When orthorhombic K3Cu3Th2S7 [Cmcm] is calculated with rev-vdW-DF2, the lattice parameter along the a axis is 4.041 Å, the lattice constant b is 14.013 Å and the lattice parameter c is 24.588 Å.
We ran revPBE+D3 on chalcopyrite AgFeSe2 and found that its cell volume per atom is 22.6 Å^3/atom.